DFT results

r²SCAN gives WPd12Ga3 (P4/mmm, #123) a nearest-neighbour Pd–Ga distance of 2.64 Å, a distance between nearest palladium atoms of 2.71 Å and a nearest-neighbour W–Pd distance of 2.71 Å.

r²SCAN predicts that HfFeGe (Pnma, #62) has a nearest-neighbour Fe–Ge distance of 2.47 Å and a nearest-neighbour Hf–Ge distance of 2.71 Å.

r²SCAN gives Bi2ScInO6 (R3, #146) a nearest-neighbour Sc–O distance of 2.06 Å, a nearest-neighbour In–O distance of 2.12 Å and a nearest-neighbour Bi–O distance of 2.25 Å.

r2SCAN+rVV10 predicts that C6H4Cl2O2 (P2_1/c, #14) has a nearest-neighbour H–O distance of 0.97 Å, a nearest-neighbour C–H distance of 1.08 Å, a nearest-neighbour C–O distance of 1.35 Å, a distance between nearest carbon atoms of 1.39 Å and a nearest-neighbour C–Cl distance of 1.73 Å.

r²SCAN predicts that CrRu6Ga5 (Immm, #71) has a nearest-neighbour Ru–Ga distance of 2.54 Å and a nearest-neighbour Cr–Ru distance of 2.62 Å.

r2SCAN+U predicts that Mn4OF8 (Cc, #9) has a nearest-neighbour Mn–O distance of 1.84 Å and a nearest-neighbour Mn–F distance of 1.86 Å.

r2SCAN+rVV10 gives Au2Se (P4/nmm, #129) a nearest-neighbour Au–Se distance of 2.52 Å.

r²SCAN predicts that La6PtZn5 (Cmmm) has a nearest-neighbour La–Pt distance of 3.15 Å and a nearest-neighbour La–Zn distance of 3.15 Å.

r2SCAN+rVV10 predicts that NaPbBi (Cmc2_1, #36) has a nearest-neighbour Pb–Bi distance of 3.13 Å and a nearest-neighbour Na–Bi distance of 3.48 Å.

r²SCAN predicts that PrNdO2Cl2 (P4mm, #99) has a nearest-neighbour Nd–O distance of 2.35 Å, a nearest-neighbour Pr–O distance of 2.37 Å, a nearest-neighbour Nd–Cl distance of 3.10 Å and a nearest-neighbour Pr–Cl distance of 3.10 Å.

r²SCAN predicts that SrLa2Ir (R-3m, #166) has a nearest-neighbour La–Ir distance of 2.87 Å and a distance between nearest strontium atoms of 4.25 Å.

r2SCAN+rVV10 gives Cs4(SH)2Se (I4/mmm, #139) a nearest-neighbour H–S distance of 1.36 Å, a nearest-neighbour H–Se distance of 2.79 Å and a nearest-neighbour Cs–S distance of 3.53 Å.

r2SCAN+rVV10 predicts that C6H18CoHgN4S5Sb2 (P-1, #2) has a nearest-neighbour N–H distance of 1.02 Å, a nearest-neighbour H–C distance of 1.09 Å, a nearest-neighbour N–C distance of 1.47 Å, a nearest-neighbour N–Co distance of 2.05 Å, a nearest-neighbour Co–S distance of 2.33 Å and a nearest-neighbour Sb–S distance of 2.41 Å.

r²SCAN predicts that LaRh2B2 (Fddd, #70) has a nearest-neighbour Rh–B distance of 2.09 Å and a nearest-neighbour La–B distance of 3.02 Å.

r²SCAN predicts that LiSrPdF6 (C2) has a nearest-neighbour Pd–F distance of 1.93 Å, a nearest-neighbour Li–F distance of 1.97 Å and a nearest-neighbour Sr–F distance of 2.40 Å.

r²SCAN gives RbCuF5 (P4/mmm, #123) a nearest-neighbour Cu–F distance of 1.76 Å and a nearest-neighbour Rb–F distance of 2.85 Å.

r²SCAN gives Ca2NiPd3As4 (P-4m2, #115) a nearest-neighbour Pd–As distance of 2.45 Å, a nearest-neighbour Ni–As distance of 2.49 Å and a nearest-neighbour Ca–As distance of 3.24 Å.

r²SCAN predicts that BaCa4Rh2 (Ima2, #46) has a nearest-neighbour Ca–Rh distance of 2.76 Å and a nearest-neighbour Ba–Rh distance of 3.06 Å.

r²SCAN gives Sc4FeCu3 (P4/mmm, #123) a nearest-neighbour Sc–Fe distance of 2.77 Å and a nearest-neighbour Sc–Cu distance of 2.79 Å.

r²SCAN predicts that Y2MnCoSi2C (Cm, #8) has a nearest-neighbour Co–C distance of 1.80 Å, a nearest-neighbour Mn–C distance of 1.81 Å, a nearest-neighbour Co–Si distance of 2.31 Å and a nearest-neighbour Y–C distance of 2.56 Å.

r2SCAN+U gives Na2LiNpO4 (P2/m, #10) a nearest-neighbour Np–O distance of 1.97 Å, a nearest-neighbour Li–O distance of 2.05 Å and a nearest-neighbour Na–O distance of 2.34 Å.

r²SCAN predicts that PbAlIrO6 (P-31c, #163) has a nearest-neighbour Al–O distance of 1.89 Å, a nearest-neighbour Ir–O distance of 1.94 Å and a nearest-neighbour Pb–O distance of 2.24 Å.

r2SCAN+U gives Co2VO3(PO4) (Cm, #8) a nearest-neighbour P–O distance of 1.53 Å, a nearest-neighbour V–O distance of 1.71 Å and a nearest-neighbour Co–O distance of 2.02 Å.

r2SCAN+rVV10 predicts that Ca5Sn3Br16 (Cm) has a nearest-neighbour Ca–Br distance of 2.86 Å and a nearest-neighbour Sn–Br distance of 2.94 Å.